Simulation summary

* NaYbTe$_{2}$ (#166): PBE (remark: 4f levels left out) hole effective mass (harmonic mean over directions) 0.307 mₑ
* LaLuY2O6 (Pm), -1% uniaxial strain along [010]: r2SCAN (remark: doubtful) hole effective mass (harmonic mean over directions) 1.187 mₑ
* bismuth antimonate (#65), (001) biaxial strain, ε = +1.6%: LDA hole effective mass (harmonic mean over directions) 0.699 mₑ, strain energy 5.607 meV per atom, mean in-plane stress (negative in compression) 3.872 GPa
* cubic caesium silver indium chloride, +2% [111] uniaxial strain: mBJ (remark: doubtful) hole effective mass (harmonic mean over directions) 0.952 mₑ
* hexagonal boron nitride, -0.8% [11$\bar{2}$0] uniaxial strain: PBEsol (remark: doubtful) hole effective mass (harmonic mean over directions) 0.920 mₑ
* MgCdZnS$_{3}$ (#156): PBE+D3(BJ) hole effective mass (harmonic mean over directions) 0.468 mₑ
* ditantalum pentoxide (#65), +1.6% strain along the [100] axis, no transverse cell relaxation: r2SCAN hole effective mass (harmonic mean over directions) 2.159 mₑ, strain energy 3.956 meV per atom, uniaxial stress σ (positive in tension) 6.002 GPa
* KRbInLiCl$_{6}$ (#216): PBEsol (remark: doubtful) hole effective mass (harmonic mean over directions) 1.302 mₑ
* GaAl3P3As (Cm), +1% biaxial strain in the (001) plane: PBEsol hole effective mass (harmonic mean over directions) 0.265 mₑ, strain energy 1.829 meV per atom, mean in-plane stress (negative in compression) 1.426 GPa
* HfSiC$_{2}$ (#186): PBE hole effective mass (harmonic mean over directions) 0.415 mₑ
* AgCu3O2 (Cmce), +1% biaxial strain in the (001) plane: r2SCAN hole effective mass (harmonic mean over directions) 0.511 mₑ, strain energy 0.317 meV per atom, mean in-plane stress (negative in compression) 0.295 GPa
* BiBr3 (P-31m): LDA hole effective mass (harmonic mean over directions) 1.213 mₑ